Simulation summary

1. MoAl₅ (P6₃22): PBEsol density of states N(E) averaged over approximately EF ± 0.4 eV 0.199 states/eV per atom
2. GeSi₉C₄ (Cm), point defect Ga_{Si} (site 4 of 9), on 1 of 18 sublattice sites: r2SCAN density of states N(E) averaged over approximately EF ± 0.4 eV 0.096 states/eV per atom
3. B2 IrAl (Pm-3m): r2SCAN+rVV10 (remark: doubtful) density of states N(E) averaged over approximately EF ± 0.4 eV 0.231 states/eV per atom
4. PdNi3Si4 (Pm), neutral Si-on-Ni antisite (site 3 of 3), 32-atom cell: r2SCAN density of states N(E) averaged over approximately EF ± 0.4 eV 0.311 states/eV per atom